Q: What does HISS give for the (110) surface of Pb3Sn2S4Se (I4mm) (11.7 Å film)?
A: The electron affinity is 3.03 eV.

Q: What does DFT-r2SCAN give for Sc8SeS5 (Immm)?
A: The density is 3.628 g/cm³, the mean distance to the nearest neighbour is 2.574 Å, the lattice constant a is 7.275 Å, the lattice constant b is 7.331 Å, the lattice constant c is 10.28 Å and the mean distance from S to its 6 nearest neighbours is 2.576 Å.

Task: estimate the mBEEF result for a (100) film of SrPtAuSn2 (about 9 Å thick (on the ordered crystal's own axes), with In for the outermost Sn) (remark: doubtful).
Answer: density of states within about 0.2 eV of the Fermi level 0.489 states/eV per atom

Task: estimate the DFT-HSE06 result for the neutral point defect Zn_Ag in AgZn4 (C2/m, #12) (30-atom cell, Zn-rich) (remark: doubtful: it includes the strain energy of another functional's geometry).
Answer: formation energy 0.34 eV

Task: estimate the DFT-r2SCAN result for the (11-20) surface of RhPt2Zn (R-3m) (9.6 Å film).
Answer: surface energy 1.97 J/m²

Q: What does r2SCAN+D3(BJ) give for CGeSiSn (Pmm2, #25)?
A: The computed band gap is 0.00 eV.

Q: What does DFT-HSE06 give for In substituting for Ge in GeSi5 (P2) (1 in 8)?
A: The computed widest gap near the Fermi level is 0.867 eV and the computed gap between filled and empty levels is 0.000 eV.

Q: What does DFT (LDA) give for the neutral point defect Sc_Mg in La5MgSc2 (I4mm, #107) (32-atom cell, from the pure elements) (remark: doubtful: it includes the strain energy of another functional's geometry)?
A: The formation energy is 0.12 eV.